{"formula": "Mn2Al8C5 (10-14) surface", "sg": "R-3m", "xc": "r²SCAN", "WF [eV]": 3.82}
{"formula": "CaPt2Be2 (112) surface", "sg": "I4/mmm", "xc": "r²SCAN", "WF [eV]": 3.78}